Computed values

According to HSE06+D3(BJ), Hf₂TaSe₄Te₂ (C2/m) ([010]–[001] shear strain: +0.75%) has a density of states within about 0.2 eV of the Fermi energy of 0.223 states/eV per atom.

At the rev-vdW-DF2 level, TaS₂ (tantalum(IV) sulfide) (R-3m) (P = 2 GPa) shows a density of states within about 0.2 eV of the Fermi energy of 0.486 states/eV per atom and an average band velocity magnitude at EF of 5.375 10⁵ m/s.

At the MS1 level, Sr₂Pt₃CdSb₄ (P-4m2) shows a density of states within about 0.2 eV of the Fermi energy of 0.268 states/eV per atom.

According to HSE03, Fe2CoGe (P4/mmm) has a density of states within about 0.2 eV of the Fermi energy of 0.287 states/eV per atom, a spin polarization near EF of -15.58 % and a largest atomic spin magnetic moment of 3.209 μ_B.

According to r2SCAN, Ti₂ZnRh₅ (I4/mmm) has a density of states within about 0.2 eV of the Fermi energy of 0.618 states/eV per atom.

According to r2SCAN+SOC, Ti₃Te (Pm-3n) has a density of states within about 0.2 eV of the Fermi energy of 1.438 states/eV per atom.

At the PBEsol level, MnPd₃Zn₄ (P4/mmm) (+2% biaxial strain parallel to (001), zero out-of-plane strain) shows a density of states within about 0.2 eV of the Fermi energy of 0.424 states/eV per atom, a spin polarization near EF of -19.93 %, a largest atomic spin magnetic moment of 3.151 μ_B, an elastic strain energy of 8.887 meV atom⁻¹ and an average in-plane normal stress (+ tensile, − compressive) of 5.100 GPa.

According to LDA, NpMn₂Si₂ (I4/mmm) has a density of states within about 0.2 eV of the Fermi energy of 2.077 states/eV per atom, a spin polarization near EF of 64.22 % and a largest atomic spin magnetic moment of 3.211 μ_B.

According to r2SCAN+SOC, B2 RhGa (Pm-3m) has a density of states within about 0.2 eV of the Fermi energy of 0.395 states/eV per atom.

According to r2SCAN, WTi₂Si₂C₅ (R3m) (P = 7.5 GPa) has a density of states within about 0.2 eV of the Fermi energy of 0.319 states/eV per atom.

According to PBEsol, SrAu₄As₄ (I4/m) has a density of states within about 0.2 eV of the Fermi energy of 0.259 states/eV per atom.

According to PBEsol, Sr₂TiOsO₆ (Fm-3m) has a density of states within about 0.2 eV of the Fermi energy of 0.484 states/eV per atom, a modulus of rigidity (Hill average) of 96.52 GPa, a Young's modulus E in the Hill approximation of 249.2 GPa, an elastic stiffness constant C11 of 371.3 GPa, an elastic stiffness constant C12 of 112.2 GPa and an elastic stiffness constant C44 of 79.14 GPa.